Crystal & Space group & Case & Functional & Remark & Result & experiment \\
\hline
HgAt & Fm-3m & - & PBEsol+SOC & - & electronic density of states near the Fermi level (within about 0.2 eV) 0.612 states/eV per atom; mean carrier speed at the Fermi energy 6.804 10⁵ m/s & - \\
Ti3Mo4 & I4/mmm & at 2.5 GPa & PBEsol & - & electronic density of states near the Fermi level (within about 0.2 eV) 1.059 states/eV per atom & - \\
La5As4Sb & I4/mmm & - & WC & - & electronic density of states near the Fermi level (within about 0.2 eV) 0.095 states/eV per atom & - \\
WCo$_5$PtAl & Amm2 & - & PBEsol & - & electronic density of states near the Fermi level (within about 0.2 eV) 1.179 states/eV per atom; near-E$_F$ spin polarization -16.76 %; highest spin moment of any atom 0.713 μB; spin-orbit-induced magnetic anisotropy energy (positive for an easy axis) 0.116 meV per atom; MAE density (easy axis if positive) 1.586 MJ/m³; m$_L$ (most magnetic element) 0.028 μB & - \\
Sn$_3$SSe$_2$Te$_3$ & P3m1 & with the lattice vectors of Pt$_3$SSe$_2$Te$_3$ & LDA & doubtful & electronic density of states near the Fermi level (within about 0.2 eV) 0.394 states/eV per atom & - \\
NbNi$_7$ & Fm-3m & with the lattice vectors of NbRh$_7$ & LDA & - & electronic density of states near the Fermi level (within about 0.2 eV) 1.391 states/eV per atom; near-E$_F$ spin polarization -57.18 %; highest spin moment of any atom 0.827 μB & - \\
Zr$_3$NiO & Cmcm & +0.75% isotropic strain within the (010) plane & r2SCAN & doubtful: the average over energy may be far from the value at the Fermi level itself, and can even change the other way & electronic density of states near the Fermi level (within about 0.2 eV) 0.662 states/eV per atom & - \\
AgCu$_2$Al$_3$ & P-3m1 & - & HSE06 & - & electronic density of states near the Fermi level (within about 0.2 eV) 0.272 states/eV per atom & - \\
Ge$_7$C & P-43m & -0.8% isotropic strain within the (111) plane & TPSS & - & electronic density of states near the Fermi level (within about 0.2 eV) 0.080 states/eV per atom & - \\
ScV$_2$Ga$_4$ & I4/mmm & - & r²SCAN+SOC & - & electronic density of states near the Fermi level (within about 0.2 eV) 0.461 states/eV per atom & - \\
Sc$_4$FeCo & P4/mmm & - & WC & - & electronic density of states near the Fermi level (within about 0.2 eV) 0.669 states/eV per atom; near-E$_F$ spin polarization 9.98 %; highest spin moment of any atom 0.680 μB & - \\
Sn3S4Te2 & P3m1 & +1% biaxial strain in the (0001) plane & LDA & - & electronic density of states near the Fermi level (within about 0.2 eV) 0.252 states/eV per atom & - \\
ScH$_3$ & R-3c & at p = 10 GPa & PBEsol & - & electronic density of states near the Fermi level (within about 0.2 eV) 0.117 states/eV per atom & - \\
ordered Ta$_{0.5}$Nb$_{0.5}$Mo$_4$ & P4/m & -0.5% isotropic strain within the (100) plane & PBEsol & - & electronic density of states near the Fermi level (within about 0.2 eV) 0.507 states/eV per atom; E(ε) − E(0) 1.110 meV per atom; average in-plane stress (σ$_{xx}$ + σ$_{yy}$)/2 (tensile > 0) -2.179 GPa & - \\
Nb$_2$Ru$_7$Co & P3m1 & - & HSE06 & - & electronic density of states near the Fermi level (within about 0.2 eV) 0.618 states/eV per atom; near-E$_F$ spin polarization 1.63 %; highest spin moment of any atom 2.288 μB & - \\
PtCu$_2$Al$_3$ & P-3m1 & - & r2SCAN & - & electronic density of states near the Fermi level (within about 0.2 eV) 0.210 states/eV per atom; polycrystalline shear modulus in the Voigt-Reuss-Hill approximation 48.22 GPa; VRH-averaged elastic modulus E 131.4 GPa; elastic tensor component C$_{11}$ 258.7 GPa; elastic tensor component C$_{12}$ 124.4 GPa; elastic tensor component C$_{13}$ 89.86 GPa & - \\
Zr$_5$Au$_3$ & P4/mmm & - & PBEsol & - & electronic density of states near the Fermi level (within about 0.2 eV) 0.748 states/eV per atom; polycrystalline shear modulus in the Voigt-Reuss-Hill approximation 40.26 GPa; VRH-averaged elastic modulus E 109.9 GPa; elastic tensor component C$_{11}$ 181.4 GPa; elastic tensor component C$_{12}$ 98.01 GPa; elastic tensor component C$_{13}$ 125.9 GPa & - \\
Nb$_3$GaN & Cmcm & - & r2SCAN & - & electronic density of states near the Fermi level (within about 0.2 eV) 0.466 states/eV per atom & - \\
MnPd$_2$Al & P4/mmm & - & EV93 & not the ground state & electronic density of states near the Fermi level (within about 0.2 eV) 0.466 states/eV per atom; mean carrier speed at the Fermi energy 3.888 10⁵ m/s; near-E$_F$ spin polarization -48.58 %; highest spin moment of any atom 3.826 μB & MnPd2Al (phase not stated): ordered moment 4.4 μB (for Mn, disordered, neutron diffraction) \\
AuAg$_6$ & R-3m & at p = 2.5 GPa & PBEsol & - & electronic density of states near the Fermi level (within about 0.2 eV) 0.271 states/eV per atom & - \\
TaMo3Pt2Co2 & Fmm2 & - & HSE06 & doubtful: the k-mesh, or the interpolation on it, may be too coarse & electronic density of states near the Fermi level (within about 0.2 eV) 0.317 states/eV per atom & - \\
PuRu$_3$B$_2$ & P6/mmm & - & MS-PBEl & - & electronic density of states near the Fermi level (within about 0.2 eV) 1.115 states/eV per atom; near-E$_F$ spin polarization 56.98 %; highest spin moment of any atom 4.875 μB & - \\
Co$_2$NiSi$_2$ & R3m & - & PBEsol & - & electronic density of states near the Fermi level (within about 0.2 eV) 0.479 states/eV per atom; polycrystalline shear modulus in the Voigt-Reuss-Hill approximation 84.62 GPa; VRH-averaged elastic modulus E 225.4 GPa; elastic tensor component C$_{11}$ 428.1 GPa; elastic tensor component C$_{12}$ 194.1 GPa; elastic tensor component C$_{13}$ 120.4 GPa & - \\
MnNi$_2$Al$_5$ & I4/mmm & - & WC & - & electronic density of states near the Fermi level (within about 0.2 eV) 0.334 states/eV per atom; near-E$_F$ spin polarization -5.75 %; highest spin moment of any atom 2.397 μB & - \\
Zr$_3$Rh$_2$PdAlIn$_2$ & Amm2 & (001) in-plane biaxial strain of +2%, no out-of-plane cell relaxation & rev-vdW-DF2 & - & electronic density of states near the Fermi level (within about 0.2 eV) 0.559 states/eV per atom & - \\
ordered Zr$_{0.5}$Ti$_{0.5}$Te$_2$ & P2/m & +1.2% isotropic strain within the (100) plane & LDA & doubtful: the average over energy may be far from the value at the Fermi level itself, and can even change the other way & electronic density of states near the Fermi level (within about 0.2 eV) 0.388 states/eV per atom & - \\
AlNi & C2/m & -3% biaxial strain in the (001) plane & PBEsol & - & electronic density of states near the Fermi level (within about 0.2 eV) 0.375 states/eV per atom; E(ε) − E(0) 22.64 meV per atom; average in-plane stress (σ$_{xx}$ + σ$_{yy}$)/2 (tensile > 0) -9.643 GPa & - \\
ReCl$_6$ & P-31m & -1% isotropic strain within the (0001) plane & PBEsol+SOC & - & electronic density of states near the Fermi level (within about 0.2 eV) 0.667 states/eV per atom; highest spin moment of any atom 0.479 μB; max. abs. orbital moment on a single atom 0.140 μB & - \\
Hf$_4$C$_3$ & R-3m & - & HSE06 & - & electronic density of states near the Fermi level (within about 0.2 eV) 0.340 states/eV per atom & - \\
Cu3Au-type Ni$_3$Sn & - & - & PBEsol & - & electronic density of states near the Fermi level (within about 0.2 eV) 0.696 states/eV per atom; mean carrier speed at the Fermi energy 1.501 10⁵ m/s; polycrystalline shear modulus in the Voigt-Reuss-Hill approximation 88.59 GPa; VRH-averaged elastic modulus E 229.9 GPa; elastic tensor component C$_{11}$ 275.2 GPa; elastic tensor component C$_{12}$ 146.5 GPa & - \\
LaZnAl & P6$_3$mc & sheared by +3.38% between the [11-20] and [1-100] axes & r²SCAN-L & doubtful: the average over energy may be far from the value at the Fermi level itself, and can even change the other way & electronic density of states near the Fermi level (within about 0.2 eV) 0.170 states/eV per atom & - \\
Hf$_4$AuCdC$_2$ & P-6m2 & with the lattice vectors of Hf$_4$AuZnC$_2$ & r2SCAN & - & electronic density of states near the Fermi level (within about 0.2 eV) 0.447 states/eV per atom & - \\